DFT results

crystal	case	functional	remark	result
monoclinic Ga2O3	gallium-site gold (Au_Ga), charge +1, spin 1/2, on the Ga site with 6 O at a mean 2.00 Å, about C1 symmetry, nucleus: Ga with 6 O at 1.91 to 2.19 Å, 3.17 Å from the atom with the most spin	HSE06 hybrid DFT	the isotropic part lacks core polarization	isotropic hf interaction constant a of ⁶⁹Ga -21.7 MHz; dipolar hyperfine coupling T(⁶⁹Ga) (A∥ = A_iso + 2T) 0.27 MHz
transition state for N diffusion into Sc-terminated ScSi(010)	axes c < a < b, the most weakly bound atom of an adsorbed layer of 5.2 N atoms/nm² (3 per cell), with the others left on the surface, between its most stable site up to 2.15 Å deep and that 2.15 to 4.3 Å deep	rev-vdW-DF2	-	maximal host-lattice displacement u_max produced jointly by all N atoms in the cell 0.44 Å; E_strain of the host lattice (whole cell, due to all N atoms) 1.25 eV